First-principles data

| Formula | Space group | System | Theory | Remark | Result | measured |
|---|---|---|---|---|---|---|
| hexagonal Fe<sub>6</sub>AlGe (iron aluminum germanide) | #187 | neutral missing Fe atom (site 2 of 2), 24-atom supercell | HSE06 hybrid DFT | - | density of states within about 0.4 eV of the Fermi level 0.359 states/eV per atom; spin polarisation near the Fermi level -32.02 %; net spin moment of the cell 46.8 μB; largest spin moment on one atom 2.999 μB | - |
| tetragonal Hf<sub>2</sub>IrNi<sub>3</sub>Si<sub>4</sub> (hafnium iridium nickel silicide) | #115 | Co-on-Ni substitution (8-fold site), sublattice concentration 1/12 | SOGGA | - | density of states within about 0.4 eV of the Fermi level 0.327 states/eV per atom | - |
| trigonal Sn<sub>5</sub>Te<sub>7</sub> (tin telluride) | #164 | Br-on-Te substitution (site 1 of 4), sublattice concentration 1/21 | DFT-LDA | - | density of states within about 0.4 eV of the Fermi level 0.494 states/eV per atom | - |
| monoclinic Y-Ru-Cu compound Y<sub>8</sub>RuCu<sub>2</sub> | #12 | - | r2SCAN meta-GGA | - | density of states within about 0.4 eV of the Fermi level 0.777 states/eV per atom | - |
| cubic Ti-Co compound Ti<sub>2</sub>Co | #227 | Sc-on-Ti substitution (6-fold site), sublattice concentration 1/16 | HSE06 hybrid DFT | doubtful: the average over energy may be far from the value at the Fermi level itself, and can even change the other way | density of states within about 0.4 eV of the Fermi level 0.679 states/eV per atom | - |
| monoclinic Zr<sub>3</sub>Ta<sub>2</sub>Ti<sub>3</sub>Si<sub>8</sub> (zirconium tantalum titanium silicide) | #6 | neutral missing Ti atom (site 1 of 3), 32-atom supercell | r2SCAN meta-GGA | - | density of states within about 0.4 eV of the Fermi level 0.398 states/eV per atom | - |
| orthorhombic In<sub>4</sub>NAs<sub>3</sub> | #38 | neutral missing In atom (next to 2 N), 32-atom supercell | DFT-LDA | - | density of states within about 0.4 eV of the Fermi level 0.358 states/eV per atom | - |
| TaMo3S7Te | P3m1 | - | r2SCAN+D3(BJ)-ATM | - | density of states within about 0.4 eV of the Fermi level 0.214 states/eV per atom | - |
| La2Pd5Ge2 | P4/mmm | neutral Pd vacancy (14-fold site), 36-atom cell | DFT (PBEsol) | - | density of states within about 0.4 eV of the Fermi level 0.511 states/eV per atom | - |
| orthorhombic SrRuO<sub>3</sub> (strontium ruthenium oxide) | #74 | - | DFT (PBEsol) | - | density of states within about 0.4 eV of the Fermi level 0.536 states/eV per atom; spin polarisation near the Fermi level -15.66 %; largest spin moment on one atom 1.221 μB | SrRuO3 (perovskite, Pnma): ordered moment 1.4 μB (for Ru, neutron diffraction) |
| Au3Ag2In | Pmmn | - | r2SCAN+SOC | - | density of states within about 0.4 eV of the Fermi level 0.271 states/eV per atom | - |
| PdTeSe | P21/m | - | HSE03 | - | density of states within about 0.4 eV of the Fermi level 0.386 states/eV per atom | - |